## InPd3Sn4Sr2 [#115], neutral Pd_Sn (site 3 of 3), supercell of 30 atoms
r2SCAN meta-GGA results
mean outward shift of the defect site's first shell of neighbours: -0.096 Å
largest shift of a host atom: 0.480 Å

## AuSbSn [#156], neutral v_Sb, relative to the pure elements, supercell of 27 atoms
r2SCAN meta-GGA results
formation energy: 0.80 eV

## Co2Ni3Pt2 [#12], neutral O_i, supercell of 28 atoms
DFT (PBEsol) results
density of states within about 0.4 eV of the Fermi level: 1.231 states/eV per atom
spin polarisation near the Fermi level: -48.96 %
net spin moment of the cell: 24.77 μB
largest spin moment on one atom: 1.833 μB

## Au4Cd4Ti5Zr3 [#6]
r2SCAN meta-GGA results
mean distance from Ti to its 9 nearest neighbours: 2.923 Å
mean distance from Zr to its 9 nearest neighbours: 2.976 Å